Q: What does r2SCAN meta-GGA give for Na on the Sn site in alpha-tin monoxide [P4/nmm] (net charge -1 e) (remark: such values missed their lab check, which had only other elements)?
A: The initial-state Sn 3d core-level binding-energy shift relative to the perfect crystal, averaged over 4 atoms 3.4 Å from the defect center is -0.36 eV, the initial-state Sn 3d core-level binding-energy shift relative to the perfect crystal, averaged over 4 atoms 3.8 Å from the defect center is -0.34 eV and the initial-state Sn 3d core-level binding-energy shift relative to the perfect crystal, averaged over 3 atoms 3.9 Å from the defect center is -0.06 eV.